* formation of MoO(NH3)* and H* from Mo(NH3)(OH)* on the Mo/N-terminated β-Mo2N(001) slab: optB88-vdW//rev-vdW-DF2 (remark: the same calculation in rev-vdW-DF2 missed its lab check) forward barrier Ea,fwd, referenced to the adsorbed reactant 0.99 eV
* aqueous-phase TaO(OH)2-OTaO(OH)2, reactant, before attack at the bond written as a dash: ωB97M-V/SMD//B3LYP-D4 Wiberg bond index of the Ta–O bond to the leaving group 0.86, IAO atomic charge at the Ta centre 2.02 e, IAO atomic charge on the departing O atom -0.82 e, E(HOMO) -11.182 eV, energy of the lowest unoccupied molecular orbital (which may be diffuse) 0.544 eV
* H-covered Si(110) surface, apart from the reacting sites, reaction Sb(CH3)3(g) → Sb(CH3)2* + CH3* (dissociative adsorption) at two bonded surface atoms (bare Si and bare Si), slab model with a 1.25 nm² lateral cell: transition-state theory on HSE06-D3(BJ)//r²SCAN+rVV10 (remark: r2SCAN+rVV10 missed its lab check on barriers) log10 k_ads→TS (k in s⁻¹) at 400 °C 1.6, log10 k_ads→TS (k in s⁻¹) at 600 °C 4.7, log10 k_ads→TS (k in s⁻¹) at 800 °C 6.6, log10 k_ads→TS (k in s⁻¹) at 1000 °C 8.0
* zinc-blende InP [F-43m], Be on In's site, charge -1, no free-carrier scattering, 1e20 defects/cm³: r²SCAN + T-matrix and Boltzmann transport (remark: this method missed its lab check on dopants that give free carriers; the defect's scattering is probably a little low) κph at 300 K for a 20 nm phonon-boundary scattering length 3.72 W/(m K), κph at 300 K for a 100 nm phonon-boundary scattering length 8.34 W/(m K), κph at 300 K for a 1000 nm phonon-boundary scattering length 17.9 W/(m K)
* the reaction AlH3(N(CH3)3)* → AlH2(N(CH3)3)* + H* on Al-terminated RuAl(100) precovered with 14.9 Al per nm², 1.07 nm² cell: harmonic transition-state theory on r²SCAN+rVV10//rev-vdW-DF2 (remark: the same calculation in rev-vdW-DF2 missed its lab check on clean surfaces' barriers; the layer is metastable; may be too fast, as any rise to the separated fragments isn't counted) common logarithm of the reaction probability per molecule striking the surface from the gas at 300 °C 0.0
* amorphous SiO2 surface with an OH density of 4.1 nm⁻², reaction RuCpEt(CO)2 → Ru(C5H5)Et(CO)* + CO (RuCpEt(CO)2 = dicarbonyl(cyclopentadienyl)(ethyl)ruthenium) at a full inhibitor layer of (dimethylamino)trimethylsilane (bound by SiMe3(NMe2) + H* → SiC3H9* + C2H7N; 2.8 per nm²), less one molecule per cell,, in-plane cell area 1.45 nm², pressure of the gas 10 Pa: transition-state theory on HSE06-D3(BJ)//r²SCAN+rVV10 (remark: not checked against measurements; one patch of a glass that a learned potential made; the slab has a lower form; with estimated vibrations) log10[k(250 °C)/s⁻¹] for the adsorbed precursor state reacting -10.6
* Ni3Si [Pm-3m], Ni vacancy: r²SCAN + dilute-defect thermodynamics (remark: not checked against measurements) effective energy of formation of the defect at low temperature, stoichiometric crystal 1.48 eV
* La_Zr–V_O pair at the 180° (010) DW in polar o-phase ZrO2 (Pca2_1), Pbca-type wall reversing the tetragonal pattern but keeping polar-layer registry, q = +1 complex involving a 3-coordinate O site, at (0, 0, 0) and (-0.25, -0.25, -0.25) in the paraelectric parent cell, one per 54 Å² of wall, switching path with O going through the cation plane: HSE06 on r²SCAN+rVV10 geometries (remark: not checked against measurements; the defect changes its form as the wall passes; a layer can be half reversed, so the wall's places are only nominal; uncorrected for its images' field, which can attract the wall) migration barrier for the domain-wall step through the defect, easier direction 0.749 eV, migration barrier for the domain-wall step through the defect, harder direction 1.963 eV, largest overall uphill energy for the domain wall to get past the defect, easier of the two directions 0.893 eV, maximum cumulative energy rise as the domain wall passes the defect, harder direction 2.041 eV
* clean (0001)-oriented α-Al2O3 surface, C atom (in C4H12NSi; bonded to 3 H and Si; C-Si 1.84 Å) of the adsorbed product of the step SiMe2(NMe2)2 → SiMe2(NMe2)* + NMe2*, areal coverage of 0.73 per square nanometer: r²SCAN ΔSCF on r²SCAN+rVV10 geometries (remark: not checked against measurements; the product may have lower forms) ΔBE(C 1s) relative to C bonded to 3 H and 1 Si in Me2Si(NMe2)2(g) -1.01 eV, initial-state contribution to ΔEB(C 1s), referenced to the C site with one Si and 3 H neighbors in Si(CH3)2[N(CH3)2]2(g) -0.07 eV, final-state term of the C 1s CLS vs C bonded to 3 H and Si in SiMe2(NMe2)2(g) -0.94 eV
* amorphous In-Ga-Zn-O (In:Ga:Zn = 1:1:4), O atom (bonded to 2 In, 1 Ga and 1 Zn; 3.92 Å from the defect) at interstitial H (charge -1; as H on metal; nearest metals Zn at 1.7 Å, Zn at 1.7 Å, In at 2.8 Å, Ga at 3.0 Å and Zn at 3.4 Å): HSE06 on r²SCAN geometries (remark: such values missed their lab check; a learned potential made the glass; usually not the lowest form at this charge) C_Q(¹⁷O) 4.26 MHz
* gas-phase reaction WOF4(NH3) → WOF4 + NH3: ωB97M-V//PBE0-D3(BJ) (remark: this method missed its lab check) ΔH_diss(298 K) of the bond 104.1 kJ mol⁻¹, G(products) − G(reactants) at 298 K and 1 bar 62 kJ mol⁻¹, G(products) − G(reactants) at 500 K and 1 bar 32 kJ mol⁻¹, G(products) − G(reactants) at 700 K and 1 bar 4 kJ mol⁻¹
* amorphous In-Ga-Zn-O (In:Ga:Zn = 2:1:3), O atom (bonded to 1 In, 1 Ga and 2 Zn; 3.02 Å from the defect) at an O vacancy holding two H (charge +2; as one H on metal and a hydroxyl; the missing O was bonded to 1 In and 3 Zn; nearest metals Zn at 1.7 Å, Zn at 2.2 Å, Zn at 2.2 Å, In at 2.5 Å and Zn at 3.0 Å): HSE06 on r²SCAN geometries (remark: such values missed their lab check; a learned potential made the glass) C_Q(¹⁷O) 4.20 MHz